{"formula": "bare Cu₂O(111) surface", "case": "surface Cu atom (bonded to O, and to Cl of the adsorbate; 0.7 Å below the adsorbate-free surface's top heavy atom) beside reacted SiHCl3 (split into Cl2HSi (on Cu and O) and Cl (on Cu)), 0.81 nm⁻² coverage", "xc": "r2SCAN+rVV10", "remark": "another termination may be more stable; the surface is metastable, as it has a lower form; includes a rearrangement of the slab; other products may be lower", "copper–oxygen bond length [Å]": 1.85, "Cu(surface)-Cl(adsorbate) bond distance [Å]": 2.10}